Calculated properties

Calculations on CuAu₂NbTeSe₃ in Cm (temperature: 600, bands: hse06, carriers: electrons, doping: 19) with AMSET without the carriers' screening of phonons (r2SCAN's bands fitted to HSE06's, with spin-orbit coupling) yield a Seebeck coefficient calculated with AMSET at 600 K and an electron concentration of 10¹⁹ cm⁻³ of -499 uV/K, an n-type PF_max at 600 K calculated with AMSET of 22.1 μW/(cm K²), an AMSET-calculated best-axis power factor (PF) at 600 K, maximized over electron concentration of 39.1 μW/(cm K²), a ratio of the maximum n-type power factor along the best axis to the worst-axis power factor at the same carrier concentration (AMSET, 600 K) of 3.3 and a maximum n-type thermoelectric figure of merit at 600 K for an assumed κL of 0.94.
With AMSET without the carriers' screening of phonons (r2SCAN's bands fitted to HSE06's, with spin-orbit coupling), we obtain for Sb2OSe2 in C2/m a Seebeck coefficient calculated with AMSET at 600 K and an electron concentration of 10¹⁹ cm⁻³ of -430 uV/K, an intrinsic electron–polar-phonon scattering rate at 600 K of 285.0 per ps and a fraction of electron scattering due to polar phonons in the pure crystal at 600 K of 85 %.
With AMSET without the carriers' screening of phonons (r2SCAN's bands fitted to HSE06's, with spin-orbit coupling), we obtain for CuAu2TaTe4 in P-42m (temperature: 600, bands: hse06, carriers: electrons, doping: 19) a Seebeck coefficient calculated with AMSET at 600 K and an electron concentration of 10¹⁹ cm⁻³ of -493 uV/K, an n-type PF_max at 600 K calculated with AMSET of 22.5 μW/(cm K²), an AMSET-calculated best-axis power factor (PF) at 600 K, maximized over electron concentration of 37.1 μW/(cm K²), a ratio of the maximum n-type power factor along the best axis to the worst-axis power factor at the same carrier concentration (AMSET, 600 K) of 2.5 and a maximum n-type thermoelectric figure of merit at 600 K for an assumed κL of 0.96.
With AMSET without the carriers' screening of phonons (r2SCAN's bands fitted to HSE06's, with spin-orbit coupling), we obtain for ordered Tl₂SiTe₂.₅Se₀.₅ in P2₁ (temperature: 600, bands: hse06, carriers: electrons, doping: 19) a Seebeck coefficient calculated with AMSET at 600 K and an electron concentration of 10¹⁹ cm⁻³ of -396 uV/K, an n-type PF_max at 600 K calculated with AMSET of 6.6 μW/(cm K²), an AMSET-calculated best-axis power factor (PF) at 600 K, maximized over electron concentration of 10.8 μW/(cm K²), a ratio of the maximum n-type power factor along the best axis to the worst-axis power factor at the same carrier concentration (AMSET, 600 K) of 2.5 and a maximum n-type thermoelectric figure of merit at 600 K for an assumed κL of 0.35.
With AMSET without the carriers' screening of phonons (r2SCAN's bands fitted to HSE06's, with spin-orbit coupling), we obtain for Cu₂MgSiTe₄ in I4̄2m (temperature: 600, bands: hse06, carriers: electrons, doping: 19) a Seebeck coefficient calculated with AMSET at 600 K and an electron concentration of 10¹⁹ cm⁻³ of -323 uV/K.
Calculations on Si₂Te₃ in Cm (temperature: 600, bands: hse06, carriers: electrons, doping: 19) with AMSET without the carriers' screening of phonons (r2SCAN's bands fitted to HSE06's, with spin-orbit coupling) yield a Seebeck coefficient calculated with AMSET at 600 K and an electron concentration of 10¹⁹ cm⁻³ of -537 uV/K, an n-type PF_max at 600 K calculated with AMSET of 7.3 μW/(cm K²), an AMSET-calculated best-axis power factor (PF) at 600 K, maximized over electron concentration of 10.9 μW/(cm K²), a ratio of the maximum n-type power factor along the best axis to the worst-axis power factor at the same carrier concentration (AMSET, 600 K) of 3.8 and a maximum n-type thermoelectric figure of merit at 600 K for an assumed κL of 0.37.
Calculations on Ag₂ZnGeSe₄ in I4̄ (temperature: 600, bands: hse06, carriers: electrons, doping: 19) with AMSET without the carriers' screening of phonons (r2SCAN's bands fitted to HSE06's, with spin-orbit coupling) yield a Seebeck coefficient calculated with AMSET at 600 K and an electron concentration of 10¹⁹ cm⁻³ of -149 uV/K, an n-type PF_max at 600 K calculated with AMSET of 5.4 μW/(cm K²), an AMSET-calculated best-axis power factor (PF) at 600 K, maximized over electron concentration of 5.4 μW/(cm K²), a ratio of the maximum n-type power factor along the best axis to the worst-axis power factor at the same carrier concentration (AMSET, 600 K) of 1.0 and a maximum n-type thermoelectric figure of merit at 600 K for an assumed κL of 0.27.
Calculations on Ba₂GeAs₂P₂ in I2₁2₁2₁ (temperature: 600, bands: hse06, carriers: electrons, doping: 19) with AMSET without the carriers' screening of phonons (r2SCAN's bands fitted to HSE06's, with spin-orbit coupling) yield a Seebeck coefficient calculated with AMSET at 600 K and an electron concentration of 10¹⁹ cm⁻³ of -504 uV/K, an n-type PF_max at 600 K calculated with AMSET of 13.1 μW/(cm K²), an AMSET-calculated best-axis power factor (PF) at 600 K, maximized over electron concentration of 18.3 μW/(cm K²), a ratio of the maximum n-type power factor along the best axis to the worst-axis power factor at the same carrier concentration (AMSET, 600 K) of 2.2 and a maximum n-type thermoelectric figure of merit at 600 K for an assumed κL of 0.57.
Calculations on TlInS2 in R-3m (temperature: 600, bands: hse06, carriers: electrons, doping: 19) with AMSET without the carriers' screening of phonons (r2SCAN's bands fitted to HSE06's, with spin-orbit coupling) yield a Seebeck coefficient calculated with AMSET at 600 K and an electron concentration of 10¹⁹ cm⁻³ of -385 uV/K, an n-type PF_max at 600 K calculated with AMSET of 15.0 μW/(cm K²), an AMSET-calculated best-axis power factor (PF) at 600 K, maximized over electron concentration of 20.0 μW/(cm K²), a ratio of the maximum n-type power factor along the best axis to the worst-axis power factor at the same carrier concentration (AMSET, 600 K) of 1.6 and a maximum n-type thermoelectric figure of merit at 600 K for an assumed κL of 0.60.
With AMSET without the carriers' screening of phonons (r2SCAN's bands fitted to HSE06's, without spin-orbit coupling), we obtain for PbSnS₂ in P2₁/m (temperature: 600, bands: hse06, carriers: electrons, doping: 19) a Seebeck coefficient calculated with AMSET at 600 K and an electron concentration of 10¹⁹ cm⁻³ of -333 uV/K, an n-type PF_max at 600 K calculated with AMSET of 32.0 μW/(cm K²), an AMSET-calculated best-axis power factor (PF) at 600 K, maximized over electron concentration of 55.9 μW/(cm K²), a ratio of the maximum n-type power factor along the best axis to the worst-axis power factor at the same carrier concentration (AMSET, 600 K) of 2.8 and a maximum n-type thermoelectric figure of merit at 600 K for an assumed κL of 0.66.
Calculations on ordered RbIn₀.₅Ga₀.₅Te₂ in I4̄2m (temperature: 600, bands: hse06, carriers: electrons, doping: 19) with AMSET without the carriers' screening of phonons (r2SCAN's bands fitted to HSE06's, with spin-orbit coupling) yield a Seebeck coefficient calculated with AMSET at 600 K and an electron concentration of 10¹⁹ cm⁻³ of -250 uV/K, an n-type PF_max at 600 K calculated with AMSET of 4.6 μW/(cm K²), an AMSET-calculated best-axis power factor (PF) at 600 K, maximized over electron concentration of 6.2 μW/(cm K²), a ratio of the maximum n-type power factor along the best axis to the worst-axis power factor at the same carrier concentration (AMSET, 600 K) of 1.6 and a maximum n-type thermoelectric figure of merit at 600 K for an assumed κL of 0.21.
Calculations on Th₃As₄ in I4̄3d (temperature: 600, bands: hse06, carriers: electrons, doping: 19) with AMSET without the carriers' screening of phonons (r2SCAN's bands fitted to HSE06's, with spin-orbit coupling) yield a Seebeck coefficient calculated with AMSET at 600 K and an electron concentration of 10¹⁹ cm⁻³ of -286 uV/K, an n-type PF_max at 600 K calculated with AMSET of 20.3 μW/(cm K²), an AMSET-calculated best-axis power factor (PF) at 600 K, maximized over electron concentration of 20.3 μW/(cm K²), a ratio of the maximum n-type power factor along the best axis to the worst-axis power factor at the same carrier concentration (AMSET, 600 K) of 1.0 and a maximum n-type thermoelectric figure of merit at 600 K for an assumed κL of 0.74.
With AMSET without the carriers' screening of phonons (r2SCAN's bands fitted to HSE06's, with spin-orbit coupling), we obtain for SrPt₂As₂ in Pbcn (temperature: 600, bands: hse06, carriers: electrons, doping: 19) a Seebeck coefficient calculated with AMSET at 600 K and an electron concentration of 10¹⁹ cm⁻³ of -366 uV/K, an n-type PF_max at 600 K calculated with AMSET of 24.4 μW/(cm K²), an AMSET-calculated best-axis power factor (PF) at 600 K, maximized over electron concentration of 29.9 μW/(cm K²), a ratio of the maximum n-type power factor along the best axis to the worst-axis power factor at the same carrier concentration (AMSET, 600 K) of 2.0 and a maximum n-type thermoelectric figure of merit at 600 K for an assumed κL of 0.90.